PbSrSbBr (R3m)
functional: SCAN
directionally averaged hole effective mass (harmonic mean): 0.486 m_e
median optical transition energy: 3.502 eV

CTe2 (Pbcn)
functional: rVV10
remark: doubtful
directionally averaged hole effective mass (harmonic mean): 0.300 m_e

CsHgN3O6 (R3)
functional: DFT-LDA
directionally averaged hole effective mass (harmonic mean): 1.306 m_e

C3H4I2O2 (P21/c)
functional: r2SCAN+D3(BJ)
directionally averaged hole effective mass (harmonic mean): 2.222 m_e

C4H6 (C2/m), -1.5% (001) biaxial strain
functional: r2SCAN+D3(BJ)
remark: doubtful
directionally averaged hole effective mass (harmonic mean): 1.244 m_e

C7H5NS5 (P-1), -1% [100] uniaxial strain
functional: rVV10
remark: doubtful
directionally averaged hole effective mass (harmonic mean): 1.631 m_e

orthorhombic ZnSiN2 (Pna21), [001]–[100] shear strain: +1.5%
functional: DFT (PBEsol)
directionally averaged hole effective mass (harmonic mean): 1.186 m_e
strain energy: 0.685 meV/atom
shearing stress: 1.423 GPa

LaYTa2O8 (C2)
functional: mBJ
directionally averaged hole effective mass (harmonic mean): 2.352 m_e

LaLuGeN2O2 (P3m1)
functional: r2SCAN meta-GGA
directionally averaged hole effective mass (harmonic mean): 1.653 m_e

Ag3AsSe3 (R3c), -0.75% (0001) biaxial strain
functional: mBJ
directionally averaged hole effective mass (harmonic mean): 0.460 m_e

FeGaI6 (Cm)
functional: mTASK
remark: doubtful
directionally averaged hole effective mass (harmonic mean): 1.764 m_e

C2H12Ga2N2 (P21/c)
functional: r2SCAN+D3(BJ)
remark: doubtful
directionally averaged hole effective mass (harmonic mean): 2.434 m_e